- Ag4Zn2Si2Se3S5 (P1): PBEsol mean electron mass 0.16 electron masses
- Ba4SrTe5 (R-3m): rev-vdW-DF2 mean electron mass 0.30 electron masses
- LiNaGeF6 (P312): r2SCAN mean electron mass 0.70 electron masses
- BSi2As (I-42d): r2SCAN (remark: doubtful: the gap is so narrow that the bands may be inverted) mean electron mass 0.29 electron masses
- SrMg4S2O3 (Cm): r2SCAN mean electron mass 0.34 electron masses
- KBeSb (P6_3/mmc): r2SCAN mean electron mass 0.49 electron masses
- ZnLuGaSe2STe (P1): TASK mean electron mass 1.00 electron masses
- CaZn3W4O16 (P2): r²SCAN+D3(BJ)-ATM mean electron mass 2.15 electron masses
- ScGeSe3 (R-3): rVV10 mean electron mass 1.01 electron masses
- Na2CuGaF6 (C2/m): TASK mean electron mass 0.85 electron masses
- Li3NbO4 (lithium orthoniobate) (Imm2): PBEsol mean electron mass 0.70 electron masses
- CsPbInCl6 (P312): PBEsol mean electron mass 1.19 electron masses